DFT results

Within r2SCAN+rVV10, the (11-20) facet of cobalt osmium fluoride (CoOsF6) [R-3] (slab thickness = 13.0 Å) is found to have a computed band gap of 0.47 eV.